Computed values

When tetragonal LaZnPO in P4/nmm, tetragonal is calculated with r2SCAN, the e-ph coupling parameter for 0.05 excess electrons per atom using the r²SCAN functional is 0.468, the logarithmic average phonon frequency ω_log at a doping of 0.05 electrons per atom in r2SCAN is 7.4 meV, the superconducting critical temperature Tc at an electron doping of 0.05 per atom (anisotropic theory, r2SCAN) is 0.8 K and the Tc at 0.05 e/atom electron doping (r2SCAN) is 0.7 K.

We ran r2SCAN on ErSCl in Pmmn and found that its e-ph coupling parameter for 0.05 excess electrons per atom using the r²SCAN functional is 1.07, its logarithmic average phonon frequency ω_log at a doping of 0.05 electrons per atom in r2SCAN is 10.0 meV, its superconducting critical temperature Tc at an electron doping of 0.05 per atom (anisotropic theory, r2SCAN) is 10.8 K and its Tc at 0.05 e/atom electron doping (r2SCAN) is 8.8 K.